Q: What does HSE06 give for Bi1 F6 K1 (P42/mcm)?
A: The calculated least direct gap is 5.35 eV, the calculated band gap with spin-orbit coupling is 5.40 eV and the calculated least direct gap with spin-orbit coupling is 5.40 eV.

Q: What does r2SCAN+rVV10 shifted to the HSE06 gap give for Au1 Sb1 Sr1 Te3 (P21/m)?
A: The refractive index at long wavelengths is 3.81, the electronic permittivity is 14.6, the refractive index at 589 nm is 4.85, the birefringence at long wavelengths is 0.208, the birefringence at 589 nm is 0.362 and the onset of direct absorption at 1 per μm is 1.38 eV.

Task: estimate the HSE06 result for N2 Pa2 Po1 (I4/mmm).
Answer: sizes of the largest moments within atomic spheres (Pa) 0.69 μB

Task: estimate the r2SCAN+U result for CaCuNiF6 (P42nm).
Answer: density 4.06 g/cm³

Task: estimate the r2SCAN+rVV10 result for YAlSe3 (Cmc21).
Answer: elastic constant (C44) 5.7 GPa, elastic constant (C55) 25.5 GPa and elastic constant (C66) 9.4 GPa

Q: What does r2SCAN give for Ge2 Pt2 Sn1 (C2/m)?
A: The absorption of a small sphere in water (400 to 700 nm) is 13 μm²/μm³ and the absorption of a small sphere in water (700 to 1350 nm) is 5.3 μm²/μm³.

Task: estimate the r2SCAN result for Ni2Pt3Cu (P4/mmm).
Answer: mean interband ε2 from 800 to 2500 nm 49

Q: What does r2SCAN give for Fe2 Rh3 (I4/mmm)?
A: The unscreened plasma energy of free electrons is 5.12 eV, the least unscreened plasma energy over polarisations is 4.53 eV, the lowest plasmon is 8.64 eV, the plasmonic quality −ε1/ε2 at 633 nm is 0.10, the sunlight absorbed by an opaque piece is 38 % and the daylight through a 10 nm film is 16 %.

Task: estimate the r2SCAN result for Ag3 Zr1 (Pmmn).
Answer: states at the Fermi level 0.65 per eV per atom

Task: estimate the r2SCAN result for NiRh5Ir6 (Immm).
Answer: formation energy 0.01 eV per atom

Task: estimate the r2SCAN result for Hf4 In3 Ti1 (P4/mmm).
Answer: interband ε2 (3 eV) 15 and interband ε2 (5 eV) 10

Task: estimate the r2SCAN shifted to the HSE06 gap result for Al2 S3 Se1 Zn1 (P1).
Answer: refractive index at long wavelengths 2.24, electronic permittivity 5.00, refractive index at 589 nm 2.32, birefringence at long wavelengths 0.014, birefringence at 589 nm 0.018 and Abbe number 21

Task: estimate the r2SCAN result for Cr1 V4 (R-3m).
Answer: states at the Fermi level per eV per atom of its element (V 3d) 1.03 and states at the Fermi level per eV per atom of its element (Cr 3d) 0.80

Q: What does r2SCAN+U give for Mn1 Ni3 O12 Y4 (P-1)?
A: The electron effective mass is 0.98 electron masses.

Q: What does r2SCAN give for Au1 La2 Sn3 (Fmmm)?
A: The mean Bader charge (La) is 1.48 e, the mean Bader charge (Au) is -1.18 e and the mean Bader charge (Sn) is -0.60 e.

Q: What does r2SCAN+rVV10 give for Ag1 Ba1 La1 S3 (C2/m)?
A: The distance to the next valence band is 0.28 eV.

Task: estimate the r2SCAN result for Al1 Au1 Ni1 (I4mm).
Answer: unscreened plasma energy of free electrons 6.84 eV, least unscreened plasma energy over polarisations 6.18 eV, lowest plasmon 14.40 eV, plasmonic quality −ε1/ε2 at 633 nm 0.80, sunlight absorbed by an opaque piece 35 % and daylight through a 10 nm film 41 %

Q: What does r2SCAN+rVV10 give for ordered Ba0.5Sr0.5AgP (P-3m1)?
A: The elastic constant (C11) is 138 GPa, the elastic constant (C12) is 42.9 GPa, the elastic constant (C13) is 32.2 GPa, the elastic constant (C33) is 83.7 GPa, the elastic constant (C44) is 35.8 GPa and the elastic constant (C14) is 4.6 GPa.

Q: What does r2SCAN give for Au2 La2 Sn1 (Immm)?
A: The field gradient Vzz (La) is -5.60 ×10²¹ V/m², the field gradient's asymmetry (La) is 0.37, the quadrupole coupling size (La) is 27.9 MHz, the highest NQR line (La) is 5.89 MHz, the field gradient Vzz (Sn) is -15.9 ×10²¹ V/m² and the field gradient's asymmetry (Sn) is 0.00.

Q: What does r2SCAN shifted to the HSE06 gap give for P2 Sr1 (P21/c)?
A: The refractive index at long wavelengths is 2.90, the electronic permittivity is 8.41, the refractive index at 589 nm is 3.61, the birefringence at long wavelengths is 0.394, the birefringence at 589 nm is 0.920 and the onset of direct absorption at 1 per μm is 1.90 eV.

Task: estimate the r2SCAN result for RhRuO4 (Cmmm).
Answer: volume 10.4 Å³ per atom

Q: What does r2SCAN+rVV10 give for C10H15NO2S (P21)?
A: The electron density of states mass is 20 m_e, the effective density of conduction states at 300 K is 2.3e+21 per cm³, the distance to the next conduction band is 0.00 eV, the hole mass is 6.9 m_e, the hole density of states mass is 12 m_e and the effective density of valence states at 300 K is 9.8e+20 per cm³.

Q: What does r2SCAN+rVV10 give for C13H16N4OS (P-1)?
A: The electrons per atom (filled shells, N 2p) is 3.1, the band centre from the valence band top (filled shells, N 2p) is -5.35 eV, the electrons per atom (filled shells, S 3p) is 4.4 and the band centre from the valence band top (filled shells, S 3p) is -1.40 eV.

Task: estimate the r2SCAN result for Bi2 La4 O9 (P1).
Answer: electrons per atom (filled shells, La 5d) 1.2, band centre from the valence band top (filled shells, La 5d) -2.31 eV, electrons per atom (filled shells, La 4f) 0.2, band centre from the valence band top (filled shells, La 4f) -1.47 eV, electrons per atom (filled shells, Bi 6s) 1.7 and band centre from the valence band top (filled shells, Bi 6s) -8.29 eV

Task: estimate the HSE06 result for Ba1 Cl4 Fe1 (I4122).
Answer: calculated least direct gap 3.72 eV

Task: estimate the r2SCAN+rVV10 result for Cl4 Np1 (I41/amd).
Answer: site moments (Np) 2.87 μB and site moments (Cl) -0.03 μB

Task: estimate the r2SCAN+rVV10 result for CaCl2·H2O (Pnma).
Answer: quadrupole coupling size (O) 8.14 MHz and highest NQR line (O) 2.22 MHz

Task: estimate the r2SCAN+rVV10 result for Br1 N1 Pu1 (P4/nmm).
Answer: sizes of spin moments (with spin-orbit coupling, Pu) 3.51 μB, sizes of spin moments (with spin-orbit coupling, N) 0.21 μB and net spin moment (with spin-orbit coupling) 3.84 μB per formula unit

Task: estimate the r2SCAN result for Co5 Fe5 Mo2 Y1 (P-1).
Answer: magnetic moment 1.53 μB per atom

Task: estimate the r2SCAN+U+rVV10 result for CsWBr6 (C2/c).
Answer: formation energy -0.94 eV per atom

Task: estimate the r2SCAN+rVV10 result for Cs2 F2 Hg1 I2 (I4/mmm).
Answer: hole mass (in the ab plane) 1.8 m_e and hole mass (along c) 20 m_e

Q: What does GW (G0W0 from r2SCAN) give for ordered MgSe0.75S0.25 (Pm-3m)?
A: The calculated band gap is 3.73 eV.